Computed values

- a-InGaZnO₄ at a low density of 4.75 g/cm³, O atom (bonded to 3 In and 1 Zn; to 2 In and 1 Zn without the defect; 3.85 Å from the defect) at interstitial H (charge -1; as a hydroxyl; nearest metals Zn at 2.4 Å, In at 2.6 Å, In at 2.6 Å, In at 2.9 Å and Zn at 3.2 Å): HSE06 on r2SCAN geometries (remark: such values missed their lab check; a learned potential made the glass; it may ionize in a larger cell; metals trap two of the electrons, and in HSE06 such forms are almost never as stable as charge +1) ¹⁷O quadrupole coupling constant (C_Q) -2.76 MHz